With r2SCAN+rVV10, we obtain for C8H14O8 in P-1 a C 2p PDOS per atom integrated over occupied states of 2.5, a band center ε_2p − E_VBM of occupied C states of -4.64 eV, a H 1s PDOS per atom integrated over occupied states of 0.6, a band center ε_1s − E_VBM of occupied H states of -4.95 eV, an O 2p PDOS per atom integrated over occupied states of 4.6 and a band center ε_2p − E_VBM of occupied O states of -3.21 eV.

Calculations on Y5Si3N9 in Cmce with r²SCAN yield an Y 4d PDOS per atom integrated over occupied states of 1.4, a band center ε_4d − E_VBM of occupied Y states of -2.86 eV, a Si 3p PDOS per atom integrated over occupied states of 1.1, a band center ε_3p − E_VBM of occupied Si states of -4.91 eV, a N 2p PDOS per atom integrated over occupied states of 4.4 and a band center ε_2p − E_VBM of occupied N states of -2.78 eV.

With r²SCAN, we obtain for B4Ba2Se13 in P21/c, no. 14 a Ba 5p PDOS per atom integrated over occupied states of 6.0, a band center ε_5p − E_VBM of occupied Ba states of -13.04 eV, a B 2p PDOS per atom integrated over occupied states of 2.4, a Se 4p PDOS per atom integrated over occupied states of 4.3 and a band center ε_4p − E_VBM of occupied Se states of -2.84 eV.

Calculations on Ag6SbSn in Pmm2, no. 25 with r²SCAN yield an Ag 4d PDOS per atom integrated over occupied states of 9.9, an occupied Ag 4d band center relative to the Fermi level of -5.08 eV, a Sn 5s PDOS per atom integrated over occupied states of 1.7, an occupied Sn 5s band center relative to the Fermi level of -7.57 eV, a Sn 5p PDOS per atom integrated over occupied states of 3.3 and an occupied Sn 5p band center relative to the Fermi level of -3.26 eV.

With r²SCAN, we obtain for AgAu4Ta in P4/mmm, no. 123 a Ta 5d PDOS per atom integrated over occupied states of 4.1, an occupied Ta 5d band center relative to the Fermi level of -2.69 eV, an Ag 4d PDOS per atom integrated over occupied states of 9.9, an occupied Ag 4d band center relative to the Fermi level of -4.56 eV, an Au 5d PDOS per atom integrated over occupied states of 9.7 and an occupied Au 5d band center relative to the Fermi level of -4.67 eV.

With r²SCAN, we obtain for Ca4PdRh in C2/c, no. 15 a Rh 4d PDOS per atom integrated over occupied states of 9.0, an occupied Rh 4d band center relative to the Fermi level of -1.83 eV, a Pd 4d PDOS per atom integrated over occupied states of 9.7 and an occupied Pd 4d band center relative to the Fermi level of -2.85 eV.

Calculations on AlLaPt2Si in P4/nmm, no. 129 with r²SCAN yield a La 5d PDOS per atom integrated over occupied states of 2.2, an occupied La 5d band center relative to the Fermi level of -2.77 eV, a La 4f PDOS per atom integrated over occupied states of 0.2, an occupied La 4f band center relative to the Fermi level of -2.28 eV, a Pt 5d PDOS per atom integrated over occupied states of 9.0 and an occupied Pt 5d band center relative to the Fermi level of -3.97 eV.

Calculations on As4Ni3PdTi2Zr in Pm, no. 6 with r²SCAN yield a Zr 4d PDOS per atom integrated over occupied states of 3.2, an occupied Zr 4d band center relative to the Fermi level of -3.01 eV, a Ti 3d PDOS per atom integrated over occupied states of 2.9, an occupied Ti 3d band center relative to the Fermi level of -2.36 eV, a Ni 3d PDOS per atom integrated over occupied states of 8.9 and an occupied Ni 3d band center relative to the Fermi level of -2.32 eV.